Simulation summary

With RPBE, we obtain for lanthanum yttrium titanium oxide (LaYTi2O6) (space group P4/mmm, No. 123) (remark: doubtful: it includes the strain energy of another functional's geometry) a formation enthalpy of -3.00 eV/atom.
With PBEsol, we obtain for lanthanum vanadium oxide (La2V2O7) (space group Fd-3m, No. 227) a formation enthalpy of -2.97 eV/atom.
In experiments on IrO2 (P42/mnm), the formation enthalpy is -57.4 kcal/mol (298 K). Calculations on IrO2 (space group Pa-3) with LDA (remark: doubtful: it includes the strain energy of another functional's geometry) yield a formation enthalpy of -1.13 eV/atom.
With LDA, we obtain for InBAs2 (space group R3m, No. 160) a formation enthalpy of 0.27 eV/atom.
With PBEsol, we obtain for AuCoSi2As2 (space group R3m, No. 160) a formation enthalpy of -0.02 eV/atom.
Calculations on Cd4HgSe5 (space group I-4m2) with PBEsol+D3(BJ) yield a formation enthalpy of -0.42 eV/atom.
Calculations on CdZnO2 (space group P3m1) with r2SCAN yield a formation enthalpy of -1.35 eV/atom.
Calculations on SrPbHf2O6 (space group Pmm2) with PBE (remark: doubtful: it includes the strain energy of another functional's geometry) yield a formation enthalpy of -2.98 eV/atom.